{"compound": "clean GaAs(001)-c(4×4)β, strained by +3.0% in its plane", "system": "neutral Al atom on Ga's site, 1.35 nm² surface cell", "method": "ωB97M-V//r2SCAN+rVV10", "remark": "r2SCAN+rVV10 missed its lab check", "segregation energy from the ninth to the third atomic layer (negative if favorable) [eV]": 0.02, "segregation energy from the ninth to the fifth atomic layer (negative if favorable) [eV]": -0.02, "layer-9-to-layer-7 segregation energy, counting atomic layers (negative means favourable) [eV]": 0.00}